Calculated properties

Crystal  Symmetry  Case  Theory  Remark  Result
GaInScN3  #12  -  PET-OMat-S (machine-learned potential)  -  formation energy -0.52 eV/atom
AlBN2  #160  (0001) biaxial strain, ε = +1%  GGA-PBEsol  -  elastic strain energy 2.787 meV/atom; average in-plane normal stress (+ tensile, − compressive) 5.570 GPa
Al2GaB3As6  #156  -  MACE-MPA-0 (machine-learned potential)  without LO-TO splitting  highest optical phonon frequency at Γ 451 cm⁻¹
Ge2Si  Pm  -  rSCAN  doubtful: it includes the strain energy of another functional's geometry  formation energy 0.02 eV/atom